Computed values

Compound; Symmetry; System; Functional; Remark; Result
Ta4Au; Fmmm; (001) biaxial strain, ε = +1.6%; r²SCAN; -; "N(E) within ~0.2 eV of EF 0.876 states/eV per atom; E_strain 6.870 meV/atom; half-trace of the in-plane stress tensor (compression negative) 4.092 GPa"
LuHI2; P6_3/mmc; under uniaxial strain of +1.6% in the [11-20] direction, other dimensions fixed; rev-vdW-DF2; -; "E_strain 1.605 meV/atom; tension-positive uniaxial stress 1.313 GPa"
MgSc2SiO6; R-3; -; r²SCAN; -; "volumetric mass density 4.022 g cm⁻³; mean nearest-neighbour (NN) spacing 1.871 Å; lattice constant a 5.192 Å; lattice parameter c 12.64 Å; ⟨d⟩ from the Sc site to its 3 NNs 2.061 Å"
ZnIn4P4Se; R3m; -; HSE; -; calculated smallest direct gap 1.405 eV
FeCo2Ni9; P4/mmm; -; GGA-PBEsol; -; "elastic constant C44 157.1 GPa; VRH Poisson's ratio 0.292; longitudinal sound speed in the polycrystalline material 6.433 km s⁻¹; shear sound speed (polycrystalline) 3.487 km s⁻¹; elastic Debye temperature θD 529.7 K"
Hf2Sn3S6Se4; P3m1; 2 GPa; LDA; -; effective mass of electrons 0.46 m₀
NiCo3Al4; P4/mmm; -; optB88-vdW; -; N(E) within ~0.2 eV of EF 0.596 states/eV per atom
Y3Sc3C2; C2/m; C2/m ordered phase, 50% dissimilar pairs; LDA; doubtful: it includes the strain energy of another functional's geometry; configurational energy (C2 ordering taken as zero) 2.075 meV/atom
Ru3CoPt2Ni2; Pmmm; -; PET-OMat-S (machine-learned potential); -; cell volume per atom 13.2 Å³/atom
WPd8; I4/mmm; on the lattice of WRu8; GGA-PBEsol; -; "elastic constant C33 397.6 GPa; elastic constant C44 153.8 GPa; VRH Poisson's ratio 0.347; longitudinal sound speed in the polycrystalline material 5.686 km s⁻¹; shear sound speed (polycrystalline) 2.755 km s⁻¹; elastic Debye temperature θD 385.9 K"
C6H14N4O4S2; P-1; at 2 GPa; evGW0@r²SCAN; -; calculated energy band gap 5.79 eV
CoIrAgAl3; I4/mmm; -; PBEsol+SOC; -; calculated energy band gap 0.00 eV
Pt2Rh3Al5; P4/mmm; -; GGA-PBEsol; -; cell volume per atom 13.6 Å³/atom
ordered Mg0.25Hg0.25Zn0.5Te0.25Se0.75; Cm; +3% biaxial strain parallel to (001), zero out-of-plane strain; r²SCAN; -; calculated smallest direct gap 1.145 eV
ordered TiSe0.75Te1.25; -; sheet; r²SCAN; doubtful; WF 5.03 eV
InB3NP3; Pm; -; GGA-PBEsol; -; N(E) within ~0.2 eV of EF 0.198 states/eV per atom
CaMoSe4; I4_1/a; -; r²SCAN; -; cell volume per atom 27.9 Å³/atom
TiAgF6; Fm-3m; with the lattice vectors of HfAgF6; r²SCAN; -; N(E) within ~0.2 eV of EF 0.719 states/eV per atom
ordered Hf0.5Zr0.5Ag4; C2/m; -; HSE; -; cell volume per atom 18.4 Å³/atom
Ag2VPO6; C2/m; -; HSE06+BSE; -; "binding energy of the first direct exciton 0.938 eV; spectral position of the lowest-energy bright exciton 2.890 eV"
Nb6MoMn; Fmmm; -; GGA-PBEsol; -; N(E) within ~0.4 eV of EF 0.865 states/eV per atom
ordered GeSe0.25S0.75; P1; -; LDA; doubtful: it includes the strain energy of another functional's geometry; enthalpy of formation -0.25 eV per atom
Pb3HfMn2O9; P-3m1; -; rSCAN; doubtful; effective mass of electrons 0.69 m₀
CaCuAl4Ge2; R-3m; -; HSE; -; calculated energy band gap 0.00 eV
Ni2Ga2Se5; P-3m1; -; PBEsol+DMFT; -; "maximum PM-phase persistent d-shell moment 0.354 Bohr magnetons; largest instantaneous d-shell moment m_inst 1.100 Bohr magnetons; quasiparticle mass enhancement 1.701"
ordered HfNiSi0.5Ge1.5; Amm2; -; mBEEF; -; N(E) within ~0.2 eV of EF 0.274 states/eV per atom
Pb7Bi2; P-31m; -; r²SCAN+SOC; doubtful: the k-mesh, or the interpolation on it, may be too coarse; N(E) within ~0.2 eV of EF 0.630 states/eV per atom
ordered Ga0.5Al0.5P0.75Sb0.25; R3m; -; r²SCAN; -; cell volume per atom 22.4 Å³/atom
Ba3Ti2O7; Imm2; (010) biaxial strain, ε = -2%; LDA+U; -; direction-averaged hole mass mh (harmonic mean) 1.232 m₀
ordered ZnS0.4Se0.4Te0.2; P-1; -; PET-OMAD-S (machine-learned potential); -; bulk modulus 59 GPa
Ni5Sn; Cmmm; -; GGA-PBEsol; -; cell volume per atom 11.7 Å³/atom
ordered KTa0.5Nb0.5O3; Cm; -; r²SCAN; -; shortest Nb–X distance (X any atom) 1.888 Å